Within r2SCAN with half a core hole, an O atom (neighbours Ga at 1.79 Å (which has 4 O), Zn at 1.91 Å (4 O), Zn at 1.96 Å (4 O)) in a-InGaZnO$_4$ (low density, 5.24 g/cc) (quenched, defect-free, sample ID 1, 1 eV broadening applied, energy calibrant: measured ZnO peak) (remark: such values missed their lab check; a learned potential made the glass) is found to have an O K-edge XANES onset energy at σ = 0.25 Mb of 532.36 eV, a normalized first moment of the O K-edge XAS spectrum over 528–548 eV of 538.88 eV, a location of the 1st of 2 maxima in the O K-edge absorption cross-section of 534.6 eV and an O K-edge NEXAFS peak energy (2nd peak out of 2) of 536.8 eV.